First-principles data

compound, space group, case, theory, result
RaHBr, #129, -, r²SCAN, density 6.10 g/cm³; energy above competing phases -48 meV/atom; cohesive energy 3.31 eV/atom
Mo2Be, I4/mcm, -, r²SCAN, volume 13.0 Å³ per atom
vanadium oxydibromide, #71, -, "r²SCAN+rVV10, averaged at 300 K", mean hole mass 1.96 mₑ
RbLa2SbO2, #164, -, HSE, formation energy -2.04 eV per atom
Li2TaSbO6, #146, -, r²SCAN, volume 10.4 Å³ per atom
Mo2CoB2, #71, -, r²SCAN, share of sunlight that a flat surface absorbs 41 %; plasmonic quality −ε1/ε2 at 450 nm 0.00; reflectance at 450 nm 53 %; contrast of the reflectance between polarisations at 450 nm 7 points
manganese tetrafluoride, #96, -, r²SCAN+U, largest atomic moment 2.35 μB; magnetisation 0.00 T; lead of parallel spins over the best other order -4 meV per magnetic atom
KCaH3, #62, -, r²SCAN+rVV10, density 1.58 g/cm³; energy above competing phases 41 meV/atom; cohesive energy 2.53 eV/atom
PtPbBi, #198, -, r²SCAN+rVV10, density 13.27 g/cm³; cohesive energy 4.11 eV/atom; states at Fermi level 0.645 per eV per atom
barium oxide, #225, temperature: 1200, "PET-OMAD, anharmonic (SCPH) (on a structure that the potential relaxed and DFT didn't)", "lowest static frequency in the superlattice at 1200 K by SCPH in a learned potential 31 cm⁻¹; static frequency of the softest mode that doubles the cell at 1200 K by SCPH in a learned potential 51 cm⁻¹; static frequency of the lowest optical mode at Γ at 1200 K by SCPH in a learned potential 105 cm⁻¹; static frequency of the lowest optical mode at Γ, if it's polar, at 1200 K by SCPH in a learned potential 105 cm⁻¹; anharmonicity σ at 1200 K by SCPH in a learned potential 0.59; volume at 1200 K by SCPH in a learned potential 22.01 Å³ per atom"
RbSeH, #129, -, r²SCAN+rVV10, density 3.61 g/cm³; cohesive energy 2.76 eV/atom
ordered LaGa0.5Al0.5O3, #148, -, r²SCAN, volume 11.3 Å³ per atom
LiTb3GeTe3, Pm-3m, -, r²SCAN, density 6.93 g/cm³; states at Fermi level 0.042 per eV per atom
IrSn2, #140, -, r²SCAN, "spin polarisation of the current, negative for the minority spin 0.0 %"
delafossite AgScO2, -, -, HSE, "electronic permittivity 4.79; lowest optical vibration at Γ 95 cm⁻¹; highest vibration at Γ, with the longitudinal shift 699 cm⁻¹"
CuNbCl6, #146, -, r²SCAN+D4, net magnetic moment 0.00 μB per atom